Simulation summary

Ba2FeNbO6 (space group Amm2) (-1% biaxial strain in the (001) plane) was studied in PBE, where its first-shell Fe bond distance (max.) equals 2.228 angstrom and its ε_⊥ (normal to the (001) plane) equals 0.410 %.
intermetallic Fe2Co3Ni3 (space group Pmmm) was studied in PBE, where its first-shell Fe bond distance (max.) equals 2.511 angstrom.
Within rVV10, VFeP2S6 (space group C2) (pressure: 1 GPa) is found to have a first-shell Fe bond distance (max.) of 2.675 angstrom and a volume change of -2.702 %.
MnFe2Pt (space group Pmm2) (+2% biaxial strain in the (100) plane) was studied in PBE, where its first-shell Fe bond distance (max.) equals 3.086 angstrom.